Relaxed structures from a DFT study of one Hf atom on free-standing monolayer 1H-MoS2 with O in place of both S atoms of one column

They can include metastable forms and reference structures, such as a clean host or a free molecule. Learned potentials proposed many of the starting structures, and made any amorphous part.

A slab (HfMo27O2S52, net moment 2 μB), relaxed in r2SCAN+rVV10:
82
Lattice="14.2758 8.2421 0 -14.2758 8.2421 0 0 0 17" pbc="T T F"
S 6.322 5.492 6.441
S 9.51 5.499 6.443
S -4.775 8.23 6.444
S -1.596 8.229 6.449
S 4.733 8.247 6.444
S 11.115 8.226 6.445
S 7.924 8.252 6.441
S -6.366 10.984 6.441
S -3.175 10.991 6.441
S 6.321 11 6.449
S -1.603 13.768 6.445
S -1.536 2.733 6.466
S 4.716 2.731 6.47
S -9.559 5.521 6.483
S -6.364 5.495 6.454
S -3.174 5.47 6.459
S -0.005 5.459 6.483
S 3.138 5.466 6.465
S -7.981 8.24 6.465
S 1.57 8.238 6.454
S -0.011 11.003 6.454
S 3.143 11.014 6.459
S 9.516 10.986 6.454
S 1.592 13.8 6.466
S 1.531 2.602 6.602
S -11.264 8.28 6.602
O 0.012 0.015 7.059
Mo -3.173 3.636 8.019
Mo 3.158 3.656 8.049
Mo 6.326 3.661 8.003
Mo -7.947 6.408 8.022
Mo -4.767 6.399 8.006
Mo -1.597 6.402 8.016
Mo 1.569 6.41 8.022
Mo 4.738 6.412 8
Mo 7.915 6.413 7.993
Mo 11.092 6.413 8.004
Mo 12.706 9.122 8.001
Mo -9.538 9.162 8.049
Mo -6.362 9.152 8
Mo -3.187 9.154 7.997
Mo -0.016 9.16 8.006
Mo 3.151 9.169 8.006
Mo 6.326 9.16 7.997
Mo 9.504 9.166 8.008
Mo -4.772 11.903 7.993
Mo -1.593 11.903 8.007
Mo 1.555 11.932 8.019
Mo 4.738 11.913 8.016
Mo 7.917 11.904 8.005
Mo -0.031 14.698 8.001
Mo -0.01 3.654 8.078
Mo 3.152 14.661 8.078
Mo 1.468 0.856 8.315
S 9.495 5.491 9.547
S -1.589 2.676 9.595
S 4.763 2.758 9.59
S -6.351 5.489 9.565
S -3.182 5.478 9.567
S -0.017 5.516 9.596
S 3.166 5.513 9.576
S 6.33 5.499 9.551
S -7.926 8.24 9.576
S -4.771 8.237 9.553
S -1.605 8.243 9.56
S 4.74 8.247 9.553
S 7.907 8.243 9.55
S 1.571 8.253 9.565
S 11.079 8.251 9.595
S -6.355 10.988 9.551
S -3.191 10.982 9.55
S -0.015 10.983 9.563
S 3.145 11.002 9.567
S 6.329 10.985 9.56
S 9.496 10.993 9.563
S -1.598 13.724 9.595
S 4.762 13.725 9.596
S 1.515 13.784 9.595
S 1.601 2.827 9.657
S -11.034 8.228 9.657
Hf 13.562 7.838 10.289
O 0.832 0.488 10.559

A slab (HfMo27O2S52, net moment 2 μB), relaxed in r2SCAN+rVV10:
82
Lattice="14.2758 8.2421 0 -14.2758 8.2421 0 0 0 17" pbc="T T F"
S -7.665 8.067 6.85
S 1.611 2.927 6.924
S -6.24 5.389 6.932
S 6.274 5.462 6.947
S 0.003 5.629 6.886
S 3.153 5.734 6.862
S 10.85 8.086 6.854
S -10.861 8.198 6.893
S -4.658 8.168 6.94
S 7.817 8.201 6.936
S -1.569 8.282 6.936
S 4.716 8.329 6.938
S 1.559 8.368 6.933
S -6.376 10.926 6.945
S 9.547 10.912 6.947
S -3.209 10.969 6.936
S 6.343 10.999 6.939
S -0.028 11.063 6.944
S 3.134 11.084 6.946
S -4.882 13.65 6.932
S -1.69 13.706 6.938
S -1.507 2.554 7.006
S -3.097 5.408 6.953
S -9.494 5.498 6.966
S -9.582 10.925 7
S 1.484 13.869 6.955
O 13.83 8.043 7.278
Hf 0.446 1.157 8.494
Mo -3.115 3.549 8.499
Mo -0.011 3.911 8.5
Mo 3.148 4.088 8.501
Mo -7.788 6.319 8.5
Mo -4.676 6.326 8.499
Mo 10.939 6.32 8.5
Mo -11.119 6.439 8.5
Mo 7.836 6.368 8.501
Mo -1.552 6.456 8.5
Mo 4.725 6.503 8.501
Mo 1.566 6.555 8.501
Mo 12.306 8.838 8.499
Mo -9.094 8.857 8.5
Mo -6.238 9.069 8.5
Mo -3.142 9.15 8.5
Mo 9.403 9.063 8.5
Mo -0.017 9.238 8.5
Mo 6.295 9.183 8.501
Mo 3.135 9.255 8.501
Mo -11.283 9.887 8.501
Mo -4.816 11.842 8.501
Mo 7.972 11.837 8.499
Mo -7.951 11.868 8.501
Mo -1.652 11.903 8.5
Mo 4.761 11.925 8.5
Mo 1.537 12.011 8.5
Mo -0.188 14.685 8.499
O 13.833 8.045 9.716
S -1.508 2.554 9.991
S -3.097 5.407 10.045
S -9.494 5.498 10.033
S -9.583 10.925 10.002
S 1.484 13.87 10.045
S 1.608 2.923 10.074
S -6.24 5.389 10.067
S 6.275 5.462 10.055
S 0.002 5.628 10.114
S 3.152 5.734 10.141
S 10.851 8.087 10.145
S -10.86 8.198 10.107
S -4.658 8.167 10.06
S 7.818 8.202 10.065
S -1.57 8.282 10.065
S 4.717 8.33 10.064
S 1.559 8.368 10.068
S -6.376 10.926 10.056
S 9.548 10.913 10.052
S -3.209 10.969 10.065
S 6.343 10.999 10.061
S -0.028 11.063 10.057
S 3.134 11.085 10.054
S -4.881 13.65 10.069
S -1.689 13.707 10.062
S -7.664 8.067 10.15

A slab (HfMo27O2S52), relaxed in r2SCAN+rVV10:
82
Lattice="14.2758 8.2421 0 -14.2758 8.2421 0 0 0 17" pbc="T T F"
Hf 0.928 0.544 6.436
S -1.571 2.698 7.291
S 1.597 2.779 7.312
O 13.743 7.94 7.273
S -11.078 8.247 7.311
S 11.038 8.239 7.342
S -1.627 13.69 7.342
S 1.546 13.783 7.292
S 4.787 2.77 7.419
S -9.5 5.497 7.363
S -6.348 5.509 7.387
S -3.177 5.497 7.366
S 0.005 5.518 7.364
S 3.196 5.488 7.429
S 6.345 5.502 7.433
S 9.492 5.486 7.398
S 1.592 8.241 7.388
S 4.759 8.245 7.409
S 7.913 8.239 7.401
S -7.931 8.276 7.428
S -4.761 8.25 7.408
S -1.595 8.25 7.386
S -6.344 10.995 7.433
S -3.189 10.985 7.401
S -0.015 10.982 7.363
S 3.166 10.994 7.366
S 6.342 10.988 7.385
S 9.498 10.99 7.362
Mo 12.735 9.086 8.796
Mo -0.045 14.736 8.796
Mo -3.161 3.635 8.891
Mo -6.346 3.671 8.935
Mo -0.009 3.654 8.883
Mo -7.937 6.417 8.947
Mo -4.754 6.404 8.945
Mo -1.587 6.405 8.925
Mo 1.583 6.411 8.947
Mo 11.101 6.416 8.915
Mo 0.001 9.162 8.935
Mo 3.164 9.174 8.945
Mo 9.516 9.167 8.928
Mo -1.584 11.908 8.929
Mo 1.562 11.938 8.892
Mo 4.748 11.917 8.925
Mo 3.153 14.659 8.882
Mo 1.672 0.973 8.961
Mo 3.208 3.657 9
Mo 6.355 3.675 8.994
Mo 4.761 6.429 8.983
Mo 7.936 6.422 8.974
Mo -9.511 9.202 9
Mo -6.333 9.16 8.983
Mo -3.168 9.159 8.959
Mo 6.343 9.171 8.959
Mo -4.752 11.913 8.974
O 0.039 0.028 9.787
S -1.556 2.646 10.402
S 11.191 8.271 10.437
S -1.523 13.807 10.438
S 1.508 13.823 10.402
S -4.737 2.757 10.475
S 1.541 2.774 10.518
S -6.348 5.494 10.499
S -3.157 5.453 10.474
S -0.013 5.466 10.471
S 3.162 5.51 10.531
S 6.353 5.518 10.542
S 9.546 5.517 10.517
S -11.109 8.2 10.517
S -7.929 8.235 10.531
S -4.741 8.226 10.521
S -1.574 8.231 10.496
S 1.579 8.249 10.499
S 4.749 8.275 10.521
S 7.948 8.267 10.515
S -6.326 10.994 10.542
S -3.148 11.001 10.515
S 0.014 11.012 10.476
S 3.139 11.033 10.474
S 6.336 11.015 10.496
S 4.721 13.749 10.471
S 4.773 2.762 10.564

A slab (HfMo27O2S52, net moment 2 μB), relaxed in r2SCAN+rVV10:
82
Lattice="14.2758 8.2421 0 -14.2758 8.2421 0 0 0 17" pbc="T T F"
Hf -0.003 15.393 6.465
O 0 0.599 7.277
S -11.16 8.256 7.298
S 11.16 8.255 7.297
S -1.62 13.688 7.308
S 1.616 13.688 7.309
S -4.761 2.762 7.36
S -1.61 2.793 7.351
S 1.609 2.793 7.351
S 4.76 2.762 7.36
S -6.338 5.493 7.38
S -3.172 5.506 7.398
S -0.001 5.512 7.396
S 3.171 5.506 7.398
S 6.336 5.494 7.38
S -7.936 8.242 7.362
S -4.76 8.233 7.401
S -1.586 8.235 7.424
S 1.585 8.235 7.424
S 4.758 8.233 7.401
S 7.935 8.243 7.362
S -6.342 10.981 7.38
S -3.168 10.96 7.41
S 0 10.959 7.424
S 3.167 10.96 7.41
S 6.34 10.981 7.381
S -4.775 13.718 7.358
S 4.773 13.718 7.358
Mo -1.5 0.904 8.814
Mo 1.5 0.904 8.815
Mo -3.177 3.656 8.928
Mo -0.001 3.66 8.919
Mo 3.176 3.656 8.928
Mo -11.106 6.419 8.882
Mo -7.94 6.409 8.919
Mo 7.938 6.41 8.919
Mo 11.105 6.419 8.882
Mo -9.552 9.162 8.889
Mo -6.36 9.153 8.938
Mo 6.358 9.153 8.939
Mo 9.551 9.162 8.889
Mo -7.932 11.899 8.93
Mo -4.76 11.9 8.939
Mo 4.758 11.9 8.94
Mo 7.93 11.899 8.93
Mo -4.765 6.402 8.953
Mo -1.587 6.4 8.968
Mo 1.586 6.4 8.969
Mo 4.763 6.402 8.954
Mo -3.185 9.142 8.972
Mo -0.001 9.144 8.984
Mo 3.183 9.142 8.972
Mo -1.593 11.884 8.974
Mo 1.593 11.884 8.975
Mo -0.003 14.493 8.968
O 0 16.419 9.775
S -1.565 2.66 10.442
S 1.563 2.66 10.443
S -11.205 8.261 10.407
S 11.204 8.261 10.406
S -9.536 5.515 10.466
S -6.365 5.487 10.491
S -3.179 5.468 10.511
S -0.001 5.461 10.514
S 3.178 5.468 10.511
S 6.364 5.487 10.491
S 9.534 5.515 10.466
S -7.98 8.245 10.469
S -4.788 8.231 10.512
S -1.596 8.227 10.532
S 1.594 8.227 10.533
S 4.786 8.231 10.513
S 7.979 8.245 10.469
S -9.524 10.964 10.474
S -6.352 10.987 10.493
S -3.191 10.984 10.521
S -0.001 10.983 10.535
S 3.19 10.983 10.522
S 6.35 10.987 10.493
S 9.523 10.964 10.474
S -1.644 13.756 10.52
S 1.642 13.756 10.52

A slab (HfMo27O2S52, net moment 2 μB), relaxed in r2SCAN+rVV10:
82
Lattice="14.2758 8.2421 0 -14.2758 8.2421 0 0 0 17" pbc="T T F"
S -1.559 2.743 6.442
S 1.558 2.743 6.442
S -6.359 5.507 6.446
S -3.178 5.494 6.438
S -0.001 5.496 6.44
S 3.176 5.494 6.438
S 6.357 5.507 6.446
S -4.769 8.26 6.441
S -1.589 8.261 6.438
S 1.587 8.261 6.438
S 4.767 8.26 6.441
S -4.75 2.747 6.451
S 4.748 2.747 6.451
S -9.555 5.515 6.48
S 9.553 5.515 6.48
S -11.149 8.203 6.463
S 11.147 8.203 6.463
S -7.96 8.253 6.456
S 7.958 8.253 6.456
S -6.343 11.004 6.451
S -3.158 11.032 6.462
S -0.001 11.032 6.467
S 3.156 11.032 6.462
S 6.341 11.004 6.451
S -1.481 13.855 6.599
S 1.48 13.855 6.598
O -0.001 16.464 7.056
Mo -1.54 0.917 7.998
Mo 1.538 0.917 7.998
Mo -6.344 3.674 8.002
Mo -3.18 3.668 8.005
Mo -0.001 3.669 8.002
Mo 3.178 3.668 8.005
Mo 6.342 3.673 8.003
Mo -7.942 6.422 8.013
Mo -4.764 6.423 7.994
Mo -1.59 6.421 7.99
Mo 1.588 6.421 7.99
Mo 4.761 6.423 7.994
Mo 7.94 6.422 8.013
Mo -9.549 9.169 8.016
Mo -6.359 9.168 8.003
Mo -3.177 9.173 7.997
Mo -0.001 9.173 7.999
Mo 3.175 9.173 7.997
Mo 6.357 9.168 8.003
Mo 9.547 9.169 8.016
Mo -4.761 11.918 8.019
Mo -1.581 11.919 8.046
Mo 1.579 11.919 8.046
Mo 4.759 11.918 8.018
Mo -11.115 6.422 8.075
Mo 11.113 6.422 8.075
Mo -0.001 14.783 8.312
S -3.178 5.513 9.547
S -0.001 5.513 9.544
S 3.176 5.513 9.547
S -1.591 8.25 9.548
S 1.589 8.25 9.548
S -4.765 2.761 9.56
S -1.6 2.761 9.593
S 1.598 2.762 9.593
S 4.763 2.761 9.561
S -9.499 5.496 9.593
S -6.343 5.508 9.557
S 6.34 5.508 9.557
S 9.497 5.496 9.593
S -11.173 8.278 9.592
S -7.949 8.257 9.564
S -4.765 8.253 9.55
S 4.763 8.253 9.55
S 7.947 8.257 9.564
S 11.171 8.278 9.592
S -6.355 10.995 9.562
S -3.185 10.984 9.573
S -0.001 10.978 9.587
S 3.183 10.984 9.573
S 6.353 10.995 9.562
S -1.641 13.682 9.654
S 1.639 13.682 9.654
Hf -0.001 0.817 10.287
O -0.001 15.517 10.562

A slab (HfMo27O2S52, net moment 2 μB), relaxed in r2SCAN+rVV10:
82
Lattice="14.2758 8.2421 0 -14.2758 8.2421 0 0 0 17" pbc="T T F"
S 3.137 5.783 6.83
S -7.707 8.082 6.831
S 4.751 2.753 6.935
S -6.289 5.412 6.933
S -3.154 5.439 6.945
S 9.443 5.461 6.941
S -4.692 8.186 6.938
S -1.591 8.238 6.936
S 7.875 8.233 6.936
S 11.002 8.184 6.917
S 1.534 8.347 6.933
S 4.735 8.343 6.937
S 9.505 10.938 6.94
S -3.217 10.96 6.936
S -0.059 11.019 6.94
S 3.124 11.048 6.945
S 6.33 11.003 6.936
S -1.696 13.693 6.917
S -1.624 2.638 6.952
S 1.571 2.835 6.956
S -0.026 5.505 6.953
S 6.299 5.509 6.951
S -11.044 8.2 6.956
S -6.364 10.957 6.951
S 4.746 13.725 6.954
S 1.464 13.774 6.952
O 13.933 8.054 7.261
Hf 1.019 0.599 8.499
Mo 3.166 1.837 8.499
Mo -3.186 3.595 8.5
Mo -0.092 3.657 8.499
Mo 6.347 3.674 8.5
Mo 3.137 4.199 8.499
Mo -7.843 6.332 8.501
Mo -4.724 6.351 8.501
Mo -1.595 6.41 8.5
Mo 7.874 6.409 8.5
Mo 11.014 6.369 8.5
Mo 1.554 6.54 8.5
Mo 4.727 6.531 8.5
Mo -9.079 8.873 8.5
Mo 12.549 9.012 8.5
Mo -6.265 9.085 8.501
Mo -3.161 9.134 8.501
Mo 9.457 9.113 8.5
Mo -0.045 9.204 8.5
Mo 3.13 9.232 8.5
Mo 6.322 9.195 8.5
Mo -4.797 11.871 8.501
Mo -1.663 11.89 8.501
Mo 1.512 11.942 8.5
Mo 4.745 11.913 8.501
Mo 7.94 11.858 8.501
Mo -0.205 14.619 8.5
Mo 3.112 14.591 8.5
O 13.933 8.054 9.739
S -1.623 2.638 10.048
S 1.571 2.834 10.042
S -0.025 5.504 10.047
S 6.298 5.509 10.049
S -11.044 8.2 10.043
S -6.364 10.957 10.05
S 4.745 13.725 10.047
S 1.464 13.774 10.049
S 4.75 2.753 10.064
S -6.289 5.412 10.069
S -3.154 5.438 10.057
S 9.443 5.462 10.06
S -4.692 8.186 10.064
S -1.59 8.237 10.065
S 7.875 8.233 10.065
S 11.003 8.184 10.084
S 1.534 8.346 10.068
S 4.735 8.342 10.063
S 9.505 10.938 10.061
S -3.217 10.961 10.065
S -0.059 11.019 10.061
S 3.124 11.048 10.056
S 6.33 11.002 10.065
S -1.695 13.694 10.084
S 3.137 5.783 10.169
S -7.708 8.082 10.17
